Calculated properties

- In3GaSe3S (space group P3m1), Hg substituting for Ga, 1 in 4: RPBE+D3 (remark: doubtful) net spin magnetic moment per cell 0.054 μ_B, maximum atom-resolved spin moment 0.002 μ_B
- ordered Al0.75In0.25Sb (space group P-43m), neutral hydrogen at an interstitial site, 32-atom cell: PBEsol0 net spin magnetic moment per cell 1 μ_B, maximum atom-resolved spin moment 0.107 μ_B
- HfZrO4 (space group P-4m2), neutral Cu interstitial, 24-atom cell: DFT (LDA) (remark: doubtful) net spin magnetic moment per cell 0.054 μ_B, maximum atom-resolved spin moment 0.005 μ_B
- SiC2N4 (space group Pn-3m), boron substitutional on carbon, 1 in 8: RPBE net spin magnetic moment per cell 0.979 μ_B, maximum atom-resolved spin moment 0.352 μ_B
- TiZrBa2O6 (space group Fm-3m), neutral oxygen vacancy (site 2 of 3), 30-atom cell: LDA+U (remark: doubtful) net spin magnetic moment per cell 0.116 μ_B, maximum atom-resolved spin moment 0.020 μ_B
- PtZrSi (space group F-43m), neutral lithium at an interstitial site, 24-atom cell: DFT (PBE) (remark: doubtful) net spin magnetic moment per cell 0.435 μ_B, maximum atom-resolved spin moment 0.049 μ_B
- Zn2MgCd3S4Se2 (space group P3m1), neutral zinc vacancy (next to 4 S), 36-atom cell: DFT (LDA) (remark: doubtful: the moment doesn't fit the electron count, so bands are partly filled on this k-mesh) net spin magnetic moment per cell 1.514 μ_B, maximum atom-resolved spin moment 0.198 μ_B
- beta-Ge3N4 (space group P63/m), neutral N vacancy (site 2 of 2), 28-atom cell: DFT (PBEsol) (remark: doubtful) net spin magnetic moment per cell 0.389 μ_B, maximum atom-resolved spin moment 0.024 μ_B